Computed values

| Crystal | Symmetry | Method | Result |
|---|---|---|---|
| In2IrNiMg4 | P-6m2, No. 187 | r²SCAN | elastic stiffness constant C11 146 GPa; elastic stiffness constant C12 94.8 GPa; elastic stiffness constant C13 38.6 GPa; elastic stiffness constant C33 122 GPa; elastic stiffness constant C44 25.3 GPa |
| AlNiNa2F7 weberite | - | r²SCAN+U | pressure coefficient of the band gap dE_g/dP 10.6 meV/GPa; theoretical band gap volume deformation potential -0.77 eV; theoretical hydrostatic deformation potential of the lowest direct gap (dE/d ln V) -0.80 eV; d ln M/d ln V -0.02; bulk modulus 72.7 GPa |